| Compound | Symmetry | System | Functional | Remark | Result |
|---|---|---|---|---|---|
| β-MoB | - | -0.5% biaxial strain in the (010) plane | r²SCAN | - | lowest zone-centre optic mode frequency (negative when imaginary) 202.9 cm^-1 |
| WMo3Se7Te | P3m1 | at 4.5 GPa | rVV10 | - | lowest zone-centre optic mode frequency (negative when imaginary) 23.08 cm^-1 |
| MnAlPb | I4mm | - | BEEF-vdW | doubtful: it relaxed to a cell whose proportions differ from the given one's by over 8% | lowest zone-centre optic mode frequency (negative when imaginary) 56.82 cm^-1 |
| Mo$_3$SSe$_4$Te | Cm | -2.4% biaxial strain in the (100) plane | PET-OMat-S+D3(BJ) (machine-learned potential) | - | lowest zone-centre optic mode frequency (negative when imaginary) 82.97 cm^-1 |
| tetrataenite (NiFe) | - | +3% uniaxial strain along [100], other dimensions held | r²SCAN | - | lowest zone-centre optic mode frequency (negative when imaginary) 201.5 cm^-1 |
| ZnYAl4 | Immm | - | GGA-PBEsol | - | lowest zone-centre optic mode frequency (negative when imaginary) 46.07 cm^-1; electron-phonon coupling constant λ 0.450; electron mean free path λ (300 K) 8.174 nm |
| Rb$_2$GeClBr$_3$ | Immm | - | r²SCAN | - | lowest zone-centre optic mode frequency (negative when imaginary) -126.5 cm^-1 |
| tetragonal AgInSe$_2$ | - | -3% uniaxial strain along [110] | GAM | - | lowest zone-centre optic mode frequency (negative when imaginary) 30.70 cm^-1 |
| Hg$_2$SeTe | P3m1 | at 0.5 GPa | PET-MAD-S 1.6 (machine-learned potential) | - | lowest zone-centre optic mode frequency (negative when imaginary) 10.48 cm^-1 |
| Ti2Nb2SeS | Imma | +1.12% shear strain between [010] and [001] | r2SCAN+D3(BJ) | - | lowest zone-centre optic mode frequency (negative when imaginary) 71.26 cm^-1 |
| HgBe3S2Se2 | Pmm2 | +0.8% biaxial strain in the (001) plane | GGA-PBEsol | - | lowest zone-centre optic mode frequency (negative when imaginary) 34.42 cm^-1; ⟨ε$_∞$⟩ 6.990; n$_∞$ (orientational average) 2.644 |
| PbTe | P6$_3$/mmc | - | PET-OMAD-S (machine-learned potential) | - | lowest zone-centre optic mode frequency (negative when imaginary) 40.12 cm^-1 |
| Ag$_2$CdZrS$_4$ | I$\bar{4}$2m | -1.5% biaxial strain in the (100) plane | PET-MAD-S 1.6 (machine-learned potential) | - | lowest zone-centre optic mode frequency (negative when imaginary) 35.36 cm^-1 |
| Cd$_4$SnSe$_5$ | I4/mmm | -2% uniaxial strain along [110] | r²SCAN | - | lowest zone-centre optic mode frequency (negative when imaginary) 32.19 cm^-1 |
| SrCa$_2$Ga$_4$ | Immm | +3.6% biaxial strain in the (001) plane, other dimensions held | PET-OMAD-S (machine-learned potential) | - | lowest zone-centre optic mode frequency (negative when imaginary) 64.21 cm^-1 |
| Ir4Ga3Zn | P4/mmm | - | PET-OMat-S (machine-learned potential) | - | lowest zone-centre optic mode frequency (negative when imaginary) 52.70 cm^-1 |